Calculated properties

magnesium zinc selenide (MgZnSe2) (P-4m2), barium-for-zinc substitution, ordered alloy; r2SCAN+rVV10 with HSE06 band edges (remark: a further charge may be stable); maximum stable charge state 1 e; lowest charge state that is stable 0.00 e
magnesium zinc oxide (MgZnO2) (Pmc21), potassium-for-zinc substitution, ordered alloy; r2SCAN with HSE06 band edges (remark: a further charge may be stable; this method missed its lab check); maximum stable charge state 0.00 e; lowest charge state that is stable -1 e